Simulation summary

Mo₂Si₃As (space group P4mm, no. 99); r2SCAN; volume 14.0 Å³ per atom
Mg₃Rh₄As (space group Im-3m, no. 229); PBEsol, at 300 K with vibrations; volume at 300 K with vibrations by PBEsol 14.22 Å³ per atom
VReCo₂B₂ (space group Pmn2₁, no. 31); r2SCAN; share of sunlight that a flat surface absorbs 37 %; plasmonic quality −ε1/ε2 at 450 nm 0.10; reflectance at 450 nm 57 %; contrast of the reflectance between polarisations at 450 nm 10 points
Hg2GeO4 (space group Fddd); r2SCAN; hole mass in the heaviest direction 6.61 mₑ; holes' distance to the next band at their edge 0.31 eV; electrons' least distance to the next band, among the states near their edge 2.68 eV; holes' least distance to the next band, among the states near their edge 0.00 eV
Y3MgH8 (space group Pm-3m); r2SCAN; magnetic moment 0.07 μB per atom
La₄Th (space group R-3m, no. 166); linear response in PBEsol; electron-phonon coupling λ 1.86
ScRuP (space group P-62m, no. 189); r2SCAN+rVV10; density 6.63 g/cm³; energy above competing phases -165 meV/atom; cohesive energy 6.12 eV/atom; states at Fermi level 0.29 per eV per atom
LiBF₄ (lithium tetrafluoroborate) (space group I4₁/amd, no. 141); HSE06; theoretical band gap 11.58 eV
Ga₆Ge₂SiS₃ (space group P3m1, no. 156); r2SCAN; formation energy -0.27 eV per atom
CsAuTe (space group Pmma, no. 51); r2SCAN+rVV10; theoretical least direct gap 1.39 eV
LaCuP (space group P-6m2, no. 187); r2SCAN+rVV10; magnetic moment 0.21 μB per atom
NaCa3SiAs (space group R3m), temperature: 300; Boltzmann equation in PET-MAD, on a structure that the potential relaxed and DFT didn't; mean lattice thermal conductivity at 300 K by the Boltzmann equation in a learned potential 3.84 W/(m K); lattice thermal conductivity in its best direction at 300 K by the Boltzmann equation in a learned potential 3.86 W/(m K); lattice thermal conductivity in its worst direction at 300 K by the Boltzmann equation in a learned potential 3.80 W/(m K); ratio of the best direction's lattice thermal conductivity to the worst's at 300 K by the Boltzmann equation in a learned potential 1.02; mean lattice thermal conductivity with one isotope of each element at 300 K by the Boltzmann equation in a learned potential 3.87 W/(m K); mean width of the phonons, as a share of their frequency, at 300 K by the Boltzmann equation in a learned potential 1.9 %